DFT results

Y₃ScBiTe₃ in No. 38 / LAK (remark: doubtful: it includes the strain energy of another functional's geometry) / energy of mixing from Sc4BiTe3 and Y4BiTe3 in the Cmmm structure 6.094 meV/atom